Calculations on Mn<sub>5</sub>B<sub>6</sub> [Cmmm] with r2SCAN meta-GGA yield a lowest optical vibration at Γ of 154 cm⁻¹ and a highest vibration at Γ, without the longitudinal shift of 884 cm⁻¹.
Calculations on CaCo<sub>2</sub>O<sub>4</sub> [I4<sub>1</sub>/a] with r2SCAN+U yield a lowest optical vibration at Γ of 140 cm⁻¹.
With r2SCAN meta-GGA, we obtain for Cr3GaN [P-4m2] a lowest optical vibration at Γ of 138 cm⁻¹ and a highest vibration at Γ, without the longitudinal shift of 615 cm⁻¹.
Calculations on C<sub>4</sub>H<sub>6</sub>O<sub>3</sub>N<sub>2</sub> [P2<sub>1</sub>2<sub>1</sub>2<sub>1</sub>] with r2SCAN+D4 yield a lowest optical vibration at Γ of 53 cm⁻¹ and a highest vibration at Γ, with the longitudinal shift of 3208 cm⁻¹.
Calculations on V<sub>8</sub>Al<sub>3</sub> [C2/m] with r2SCAN meta-GGA yield a lowest optical vibration at Γ of 38 cm⁻¹ and a highest vibration at Γ, without the longitudinal shift of 328 cm⁻¹.